Computed values

formula, symmetry, system, functional, volume [Å3/atom]
NbW, Pm-3m, -, rSCAN, 17
Al5InN4As2, Cm, -, DFT (LDA), 14
Au2Ag3Pd3In2, Pm, Pm order with 42% unlike pairs, PET-OMAD-S (machine-learned potential), 17
LaHg3, Pm-3m, -, PBEsol+D3(BJ), 24